Computed values

Within hybrid DFT (HSE06), the P_i defect in hexagonal BN is found to have a d_min(P–N), q = +3 of 1.81 Å, a d_min(P–N), q = +2 of 1.84 Å, a d_min(P–N), q = +1 of 1.86 Å, a d_min(P–N), q = 0 of 1.87 Å, a d_min(P–N), q = -1 of 1.88 Å and a d_min(P–B), q = -2 of 1.96 Å.
Within scalar-relativistic r2SCAN, an isolated Ge⁰–Pd⁰ atom pair (lowest electronic state found, spin-unrestricted) is found to have a net unpaired electron count at an internuclear distance of 0.7 Å of 2, a net unpaired electron count at an internuclear distance of 0.8 Å of 2, a net unpaired electron count at an internuclear distance of 0.9 Å of 2, a net unpaired electron count at an internuclear distance of 1 Å of 2, a net unpaired electron count at an internuclear distance of 1.1 Å of 2 and a net unpaired electron count at an internuclear distance of 1.2 Å of 2.
charge-compensated Mo-doped monoclinic HfO2 (P21/c) with Mo on 6.25% of the metal sites and metal vacancies on 3.12% of the metal sites (stress-free, one quasi-random Hf29Mo2O64 cell) was studied in DFT (PBEsol) (remark: not checked against measurements), where its mean electronic dielectric constant equals 5.20.
Within r2SCAN-D4//ωB97X-D3(BJ), the gas-phase ion-pair formation e⁻ + Pd(allyl)(NH2) → Pd(NH2)⁻ + allyl⁺ + e⁻ (remark: not checked against measurements) is found to have a 0 K thermochemical limit for the reaction of 9.91 eV.
an isolated slab with 6 metal-atom layers built from bulk ferroelectric Pca21 Hf0.5Zr0.5O2 in the (100) orientation (polar axis c, Hf and Zr in alternate planes, 1×2 cell, bare, doped with 1 Sr for Hf and 1 O vacancy per 51 Å² cell, dopants in the middle layers) was studied in LDA on r2SCAN+rVV10 geometries (remark: not checked against measurements), where its doping reaction energy (reactant: rock-salt SrO, by-product: monoclinic HfO2) equals 1.002 eV per Sr.
Within ωB97M(2)//PBE0-D3(BJ), the gas-phase reaction TiCpCl3 → TiCpCl2 + Cl is found to have a DH_298 (bond dissociation enthalpy) of 359.7 kJ mol⁻¹.
the gas-phase dissociative ionization e⁻ + RuO2H → RuO2⁺ + H + 2 e⁻ was studied in CCSD(T)//ωB97X-D3(BJ) (remark: not checked against measurements; some of this molecule's thresholds have a large triples correction), where its 0 K thermochemical limit for the reaction equals 12.50 eV.
the removal of one chlorine atom from an isolated BCl(OH) molecule to leave B(OH) was studied in PBE0-D3(BJ)//ωB97X-D3(BJ) (remark: not checked against measurements), where its bond dissociation energy (BDE) at 0 K equals 3.41 eV.
one tin atom on an unsupported, defect-free monolayer of 1T-TiS2 (at the transition state for passing through) was studied in r2SCAN+rVV10, where its distance from the sheet's mid-plane equals 1.08 Å, its Bader partial charge of tin equals 0.86 e, its Hirshfeld atomic spin moment, Sn equals 0.00 μB, its net magnetic moment (spin) equals 0 μB, its shortest Sn-S distance equals 2.42 Å and its shortest Sn-Ti distance equals 2.60 Å.
Cu interstitial in a-InGaZnO4 (Fermi level at mid-gap) was studied in r2SCAN+rVV10 on r2SCAN geometries (remark: not checked against measurements; a learned potential made the glass), where its thermodynamically stable charge state equals 2 e.
Pt on Ir(111) in pseudomorphic registry was studied in rev-vdW-DF2 (remark: the same calculation in r2SCAN+rVV10 missed its lab check on wetting), where its energy per atom to add ML 1, referenced to strain-free bulk metal (negative if wetting) equals -0.36 eV, its layer 2 addition energy per atom, relative to the equilibrium bulk metal equals -0.02 eV, its layer 3 addition energy per atom, relative to the equilibrium bulk metal equals 0.06 eV, its change in surface energy on adding the first monolayer, relative to the bulk metal equals -0.89 J/m² and its energy per film atom to move the first monolayer from on top of the substrate to just below its top layer equals 0.59 eV.
The etch step (*Si)(*SiH)2SiH + H2O(g) → (*SiH)2SiH(OH) + *SiH (H2O breaking the Si-Si back bond) on H-terminated Si(110) (one H per surface Si atom) (1.25 nm² cell) was studied in transition-state theory on rev-vdW-DF2//r2SCAN+rVV10 (remark: r2SCAN+rVV10 missed its lab check on barriers), where its log10 of the rate of passage through the TS in s⁻¹ per free site from the gas-phase reactant at 1 Torr and 25 °C equals -19.7, its log10 of the rate of passage through the TS in s⁻¹ per free site from the gas-phase reactant at 1 Torr and 250 °C equals -10.1, its log10 of the rate of passage through the TS in s⁻¹ per free site from the gas-phase reactant at 1 Torr and 600 °C equals -5.0 and its log10 of the forward rate constant (s⁻¹) at 25 °C, starting from the adsorbed reactant equals -13.5.